Computed values

## cubic N₂Pa [Fm-3m, no. 225]
r2SCAN results
crystallographic density Dx: 10.77 g/cm3
decomposition energy ΔEd (compound minus competing phases): 296 meV per atom
cohesive energy (E_coh): 6.74 eV per atom
total DOS at the Fermi energy: 0.63 per eV per atom

## monoclinic AlCo₂W₃ [P2/c, no. 13]
r2SCAN results
crystallographic density Dx: 14.16 g/cm3
decomposition energy ΔEd (compound minus competing phases): 70 meV per atom
cohesive energy (E_coh): 6.27 eV per atom
total DOS at the Fermi energy: 0.50 per eV per atom

## Tl2Ba2GeSe5 [I4/m]
r2SCAN results
crystallographic density Dx: 6.07 g/cm3
decomposition energy ΔEd (compound minus competing phases): 44 meV per atom
cohesive energy (E_coh): 3.68 eV per atom

## tetragonal Be₂CuGaS₄ [I-4, no. 82]
r2SCAN results
crystallographic density Dx: 3.55 g/cm3
decomposition energy ΔEd (compound minus competing phases): 16 meV per atom
cohesive energy (E_coh): 4.22 eV per atom

## triclinic F₈SeSi [P1, no. 1]
r2SCAN+rVV10 results
crystallographic density Dx: 3.10 g/cm3
decomposition energy ΔEd (compound minus competing phases): 17 meV per atom
cohesive energy (E_coh): 4.06 eV per atom

## hexagonal Be₅C₄Sc₂ [P6₃/mmc, no. 194]
r2SCAN results
crystallographic density Dx: 3.15 g/cm3
decomposition energy ΔEd (compound minus competing phases): 6 meV per atom
cohesive energy (E_coh): 5.67 eV per atom

## cotunnite-type zirconium(IV) oxide
PBEsol results
crystallographic density Dx: 6.86 g/cm3
decomposition energy ΔEd (compound minus competing phases): 68 meV per atom
measured: ZrO2 (phase not stated): density 5.68 g/cm³ (powder, 298 K)

## trigonal SbTe₄Ti [P3, no. 143]
r2SCAN+rVV10 results
crystallographic density Dx: 6.11 g/cm3
decomposition energy ΔEd (compound minus competing phases): 26 meV per atom
cohesive energy (E_coh): 3.40 eV per atom
total DOS at the Fermi energy: 0.30 per eV per atom

## cubic GaMoSc₂ [Fm-3m, no. 225]
r2SCAN results
crystallographic density Dx: 5.80 g/cm3
decomposition energy ΔEd (compound minus competing phases): 223 meV per atom
cohesive energy (E_coh): 4.32 eV per atom
total DOS at the Fermi energy: 0.65 per eV per atom

## monoclinic CoCr₂Ga [P2/m, no. 10]
r2SCAN results
crystallographic density Dx: 7.65 g/cm3
decomposition energy ΔEd (compound minus competing phases): 0 meV per atom
cohesive energy (E_coh): 3.73 eV per atom
total DOS at the Fermi energy: 0.37 per eV per atom

## Ti2GeO3 [C2]
r2SCAN+U results
crystallographic density Dx: 4.45 g/cm3
decomposition energy ΔEd (compound minus competing phases): 148 meV per atom

## BaSrGa2Se5 [P63/m]
r2SCAN results
crystallographic density Dx: 4.66 g/cm3
decomposition energy ΔEd (compound minus competing phases): 267 meV per atom
cohesive energy (E_coh): 3.72 eV per atom